DFT results

PtRuMg4Ge2 (P-6m2) | DFT (r2SCAN) | mean interband ε2 from 800 to 2500 nm: 19
MgTi2Mo (P4/mmm) | DFT (r2SCAN) | mean interband ε2 from 800 to 2500 nm: 33
Zn4MgLa2Si3 (P-4m2) | DFT (r2SCAN) | mean interband ε2 from 800 to 2500 nm: 36
Rh2InSi (P4/mmm) | DFT (r2SCAN) | mean interband ε2 from 800 to 2500 nm: 20
Pt2Rh2Re (I4/mmm) | DFT (r2SCAN) | mean interband ε2 from 800 to 2500 nm: 79
Sn2La6AsSe3 (C2/m) | r²SCAN+rVV10 | mean interband ε2 from 800 to 2500 nm: 10
D1a Ni4Mo | DFT (r2SCAN) | mean interband ε2 from 800 to 2500 nm: 52
Hf3VFe4 (P4/mmm) | DFT (r2SCAN) | mean interband ε2 from 800 to 2500 nm: 29